Q: What does HSE give for the O_Bi defect in Ca₄Bi₂O (I4/mmm) (remark: further charges may be stable)?
A: The trap level Et − Ev (+1/−1) is 1.16 eV and the trap depth Ec − Et (+1/−1) is 0.26 eV.

Q: What does r²SCAN with HSE06 band edges give for the Ti_Al defect in theta-alumina (C2/m) (site multiplicity 4, Wyckoff letter i, coordinates 0.34, 0, 0.18)?
A: The emission bandwidth at 300 K for hole capture by a center of charge 0 is 0.76 eV.

Task: estimate the r²SCAN with HSE06 band edges result for N on O's site in B-type Sc2O3 (C2/m) (site 2a at 0 0 0) (remark: further charges may be stable).
Answer: trap level Et − Ev (+3/+2) 1.19 eV, trap depth Ec − Et (+3/+2) 4.04 eV, trap level Et − Ev (+2/0) 1.36 eV, trap depth Ec − Et (+2/0) 3.87 eV, trap level Et − Ev (0/−1) 1.65 eV and trap depth Ec − Et (0/−1) 3.58 eV

Task: estimate the r²SCAN+rVV10 with HSE06 band edges result for interstitial Mo in 2H-MoS2 (P63/mmc) (in the growth that favours it most) (remark: further charges may be stable).
Answer: ΔHf (EF = E_VBM + Eg/2) 3.76 eV

Task: estimate the r²SCAN with HSE06 band edges result for the V_Cl defect in Hg₂P₃Cl (C2/c) (defect formation energy minimized over growth conditions).
Answer: energy of formation for net charge +1 with the electron chemical potential at the VBM -0.69 eV, energy of formation for net charge 0 with the electron chemical potential at the VBM 1.00 eV and energy of formation for net charge -1 with the electron chemical potential at the VBM 1.59 eV

Q: What does r²SCAN give for a (0001) slab of BiInO₂ (P6₃/mmc) (outermost layer O, subsurface In)?
A: The WF is 7.64 eV.

Q: What does r²SCAN with HSE06 band edges give for the V_Si defect in tribarium silicate (Ba₃SiO₅) (I4/mcm) (defect formation energy minimized over growth conditions) (remark: further charges may be stable)?
A: The energy of formation for net charge -4 with the electron chemical potential at the VBM is 10.12 eV.

Q: What does HSE give for aluminum interstitial migration in gallium arsenide (GaAs) (q = +1)?
A: The migration barrier for 3D diffusion is 1.45 eV.

Q: What does r²SCAN+rVV10 with HSE06 band edges give for the S_O defect in C₂H₅NaO₆P₂Zn (P2₁/c) (4e site (0.43, 0.08, 0.14), in equilibrium with the decomposition products of the host)?
A: The ΔHf (EF = E_VBM + Eg/2) is 0.94 eV.

Task: estimate the r²SCAN with HSE06 band edges result for the Cl_O defect in brannerite-type cadmium metavanadate (Wyckoff position 4i (0.33, 0, 0.87), at the chemical potential limit that most favours the defect) (remark: further charges may be stable).
Answer: ΔHf (EF = E_VBM + Eg/2) 0.40 eV

Task: estimate the r²SCAN+U result for a (0 1 0) slab of CaLaCrWO₆ (Pc) (outermost layer 2 O, subsurface Ca, from the bulk band edges).
Answer: EA 2.86 eV

Task: estimate the r²SCAN result for a (1 0 0) slab of Ba₂Cu(BO₃)₂ (C2/m) (outermost layer Ba, subsurface O).
Answer: specific surface energy 0.71 J/m2

Task: estimate the r²SCAN+rVV10 result for a (1 0 0) slab of ordered ZnTe₀.₅Se₀.₅ (P-4m2) (outermost layer ZnTe, subsurface ZnSe and, on the other side, outermost layer ZnSe, subsurface ZnTe).
Answer: mean E_surf 0.46 J/m2 and isotropic part of the mean tensile surface stress 0.4 N/m

Q: What does DD-RSH-CAM give for the W_Hf defect in 1T-hafnium disulfide?
A: The trap level Et − Ev (+2/+1) is 0.40 eV, the trap depth Ec − Et (+2/+1) is 1.71 eV, the trap level Et − Ev (+1/0) is 0.73 eV, the trap depth Ec − Et (+1/0) is 1.37 eV, the trap level Et − Ev (0/−1) is 1.10 eV and the trap depth Ec − Et (0/−1) is 1.00 eV.

Q: What does HSE give for a (0 1 1) slab of magnesium heptaboride (MgB₇) (Imma) (outermost layer 2 B, subsurface MgB₂, from the bulk band edges)?
A: The ionisation energy is 5.78 eV.

Q: What does r²SCAN give for a (1 1 1) slab of LaMgZn₂ (Fm-3m) (outermost layer a half-occupied layer of Zn, subsurface La)?
A: The WF is 3.06 eV.

Q: What does r²SCAN+rVV10 with HSE06 band edges give for the Cd_In defect in CdIn₂GeAs₄ (I-42m) (defect formation energy minimized over growth conditions)?
A: The energy of formation for net charge 0 with the electron chemical potential at the VBM is 0.63 eV and the energy of formation for net charge -1 with the electron chemical potential at the VBM is 0.65 eV.

Task: estimate the r²SCAN result for the V_Y (q = 0) defect in CaY₂O₄ (Fd-3m) (μ_Y at the Y-rich limit).
Answer: ΔEf without atomic relaxation 15.25 eV and net magnetic moment change Δμ 1 μ_B

Q: What does r²SCAN+U give for a (1 0 1) slab of CsBa₂Cr₂F₁₁ (I4/mmm) (outermost layer a half-occupied layer of Cs, subsurface 2 F, from the bulk band edges)?
A: The EA is 1.62 eV.

Q: What does PBE0 give for a Sc_Hf-Mg_Hf pair in o-hafnium oxide (Pca2₁) (remark: the host may rearrange around Mg_Hf(0))?
A: The binding energy of the complex for (Mg_Hf-Sc_Hf) (q = -1) formed from Mg_Hf (q = 0) + Sc_Hf (q = -1) (isolated defects minus complex) is 0.83 eV.

Task: estimate the r²SCAN result for a (01-12) slab of K₂LiAlH₆ (R-3m) (outermost layer K, subsurface H).
Answer: mean in-plane tensile surface stress 0.1 N/m

Task: estimate the r²SCAN result for the (013) surface of BaSr2Ga4 (Immm) (ending in half a plane of Ba over Ga).
Answer: shift of the outer Ba atoms toward the vacuum, relative to the slab midplane -0.07 Å

Task: estimate the r²SCAN result for a (11-20) slab of Zr₅CuBi₃ (P6₃/mcm) (outermost layer Zr, subsurface 2 Bi).
Answer: WF 3.93 eV

Q: What does r²SCAN give for a (1 0 1) slab of t-lanthanum vanadate (outermost layer La, subsurface 2 O)?
A: The shift of the outer La atoms toward the vacuum, relative to the slab midplane is -0.29 Å.